Simulation summary

| compound | case | functional | remark | result |
|---|---|---|---|---|
| Langmuir–Hinshelwood step HCOOH* + I* → HCOO* + HI* on the (110) surface of Mo precovered with 5.3 I per nm² | 1.12 nm² cell | harmonic transition-state theory on RPBE//rev-vdW-DF2 | the layer rearranges into a higher form than its reference, and a lower one may exist | log10 of the forward rate coefficient in s⁻¹ per surface site at 200 °C, for unit coverages of the reactants 3.8; log10 of the forward rate coefficient in s⁻¹ per surface site at 300 °C, for unit coverages of the reactants 5.7; log10 of the forward rate coefficient in s⁻¹ per surface site at 400 °C, for unit coverages of the reactants 7.0; 300 °C reverse rate constant per site at unit coverages, log10(k/s⁻¹) 7.0 |
| gaseous Mg(NH2)(OiPr) | name: amido(isopropoxo)magnesium | binary-encounter-Bethe (BEB) theory on G0W0 levels//ωB97X-D3(BJ) | this method missed its lab check | peak value of the total electron ionisation cross-section Q_ion 16.7 Å² |
| a single Cl adatom on Os(0001) | - | RPBE | the same calculation in r2SCAN+rVV10 missed its lab check on barriers | lowest hopping diffusion barrier 0.153 eV |
| V_O–H complex near the m-HfO2(001)/a-SiO2 interface | 5.9 Å into the monoclinic HfO2 from interface 1 | HSE | one site in one model; includes a wider rearrangement of the stack; its depth differs with its charge; not checked against measurements | E_bind of H (isolated-atom reference, positive = stable against loss of the atom), same charge -1 with and without the atom 2.91 eV; binding energy (positive if bound) relative to a free H atom (Fermi level at the CBM of monoclinic HfO2) 2.79 eV |
| a 4-atom Sb cluster on Ag(111) | lowest form found, unreacted with the surface | GGA-PBEsol | the same calculation in r2SCAN+rVV10 missed its lab check | binding energy per atom relative to isolated adatoms (positive = bound) 0.45 eV; dissociation energy for loss of one atom as an isolated adatom 0.47 eV; average binding energy per atom of the supported cluster, free-atom reference (positive = bound) 3.44 eV; fragmentation energy into adsorbed clusters of 2 and 2 atoms 0.84 eV |
| dissociation of adsorbed SiH2I2 into SiHI2* and H* on Si-terminated TaSi2(10-12) bearing 7.9 CH3O per nm² | 1.53 nm² cell | rev-vdW-DF2 | the layer has a lower arrangement that the search missed; the surface itself rearranges; counts from the reactant's rearranged layer; the top may be too high, as its layer is in a higher form than the reactant's; the search may have missed a lower arrangement of the layer; may include a further rebuilding of the surface | breaking Si-H bond distance at the TS 2.04 angstrom; TS imaginary mode frequency with a frozen slab (absolute value) 103 cm-1; net charge on the adsorbate at the saddle point (Bader partitioning) -0.97 e; zero-point vibrational energy correction to the forward reaction barrier -0.10 eV |
| non-crystalline In-Zn oxide of metal composition In:Zn = 2:1 | O atom (bonded to 3 In and 1 Zn; 3.70 Å from the defect) at interstitial H (charge +1; as a hydroxyl; nearest metals Zn at 2.4 Å, In at 2.5 Å, In at 2.6 Å, In at 2.7 Å and Zn at 2.8 Å) | HSE06 on r2SCAN geometries | such values missed their lab check; a learned potential made the glass | C_Q(¹⁷O) -2.33 MHz |
| gaseous Cu(nacnac)(NCMe) | name: (acetonitrile)(N,N'-dimethyl-2,4-pentanediiminato)copper | binary-encounter-Bethe (BEB) theory on G0W0 levels//ωB97X-D3(BJ) | not checked against measurements | peak value of the total electron ionisation cross-section Q_ion 34.2 Å²; E(σ_max) for electron-impact ionization 81 eV |
| N on O's site near the interface of amorphous SiO2 on amorphous InGaZnO4 | 6.5 Å into the amorphous InGaZnO4 from interface 1, at a site bonded to 1 Ga + 1 In + 1 Zn | HISS | one site in one model; includes a wider rearrangement of the stack; not converged with the cell's size; an unsure charge correction; the same calculation in HSE06 missed its lab check | U_eff (q = +3) -0.58 eV |
| gaseous RuOBr | name: bromooxoruthenium | binary-encounter-Bethe (BEB) theory on Hartree-Fock orbitals with an ωB97M-V threshold | not checked against measurements; its ionization threshold is unsure; a ground state's spin is unsure | total cross section for ionization by electron impact at 10 eV 0.0705 Å²; total cross section for ionization by electron impact at 12 eV 0.630 Å² |
| hydroxylated alpha-Al2O3 (0001) carrying 15.3 × 10¹⁴ bridging OH/cm² | band of the O-H stretch of OH bonded to two Al (the lower in wavenumber of 2 such; one mode per cell) at the reacting site before the step O-H* + Ru(EtCp)2 → O-Ru(EtCp)* + EtCpH, 1.4 nm² cell | rev-vdW-DF2 | such values missed their lab check in r2SCAN+rVV10 | harmonic vibrational frequency 3672 cm-1 |
| non-crystalline In-Ga oxide of metal composition In:Ga = 2:1 | O atom (bonded to 1 In and 2 Ga; to 2 In and 2 Ga without the defect; 2.89 Å from the defect) at an O vacancy (charge 0; the missing O was bonded to 2 In and 1 Ga; nearest metals Ga at 1.5 Å, In at 1.9 Å, In at 2.4 Å, In at 3.2 Å and Ga at 3.3 Å) | r²SCAN | not checked against measurements; a learned potential made the glass; with the core hole its sign may differ | O 1s XPS binding energy shift (initial-state approximation) referenced to the mean of all O sites in the defect-free film 0.33 eV; initial-state ΔBE(O 1s) vs. the same atom without the defect -0.08 eV |
| elementary step SiH2I2* → SiH2I* + I* on NiSi(111) (Ni/Si termination) precovered with 1.9 ethylcyclopentadienyl (EtCp) per nm² | 1.54 nm² cell | harmonic transition-state theory on RPBE//rev-vdW-DF2 | - | 300 °C reverse rate constant per site at unit coverages, log10(k/s⁻¹) -2.1; common logarithm of the reaction probability per surface collision from the gas phase at 300 °C, layer blocking not included -8.3 |
| a free-standing (001) film of 6 cation layers cut from polar orthorhombic (Pca21) ZrO2 | polar axis c, 1×2 cell, with 2 × (OH⁻ added on the positive face and H⁺ added on the negative face), doped with 1 Ca for Zr and 1 O vacancy per 53 Å² cell, dopants in the outermost cation layer at the polarization's negative face | r2SCAN+rVV10 | not checked against measurements; includes a lasting rearrangement of the host | mean effective coordination number (ECoN) of Ca 4.8; mean Ca bond distance 2.355 angstrom; average net Bader charge per Ca atom 1.62 e; d_min(Ca–V_O) 2.37 angstrom; change in bond vectors far from the dopant atoms (mean) 0.01 angstrom |
| monocation [Pd(HSO4)(H2O)3]⁺ in water solution | square planar, singlet, ligand bound by 1 sulfuryl O, protonated at sulfuryl O; ligand, in any protonation state: sulfate | ωB97M-V/SMD//B3LYP-D4 with 12 explicit outer waters | a species often fell apart among outer waters | net intrinsic atomic orbital charge of the outer-sphere water molecules 0.54 e |
| hydroxylated monoclinic HfO2(-111), with 2.3 terminal OH, 2.3 bridging OH and 2.3 H2O per nm² | surface Hf atom (bonded to 6 O, and to N of the adsorbate; 1.9 Å below the adsorbate-free surface's top heavy atom) beside reacted Hf(NMe2)4 (split into C6H19HfN3 (with H from the slab, on Hf and O) and C2H7N (with H from the slab, with no bond to the surface)), coverage 0.76 per nm² | PBEsol ΔSCF on r2SCAN+rVV10 geometries | its lab check passed, but had no case like this; other products may be lower; less sure for a transition metal in a compound | ΔEB(Hf 4f7/2) relative to the substrate line -0.07 eV |